{"formula": "SrRhNi", "sg": "Imma", "xc": "SCAN", "remark": "doubtful: it includes the strain energy of another functional's geometry", "E_form [eV per atom]": -0.1}